Computed values

Crystal	Theory	Remark	TS N···B distance (bond cleavage) [Å]	Magnitude of the TS imaginary frequency with the slab atoms held fixed [cm⁻¹]	net Bader charge of the adsorbate at the transition state [e]	ZPVE correction to the forward barrier height [eV]
bond scission of adsorbed BNB that gives BN* and B* on molybdenum (321)	rev-vdW-DF2	a lower path, on which other bonds change too, may exist	2.04	313	-1.76	-0.04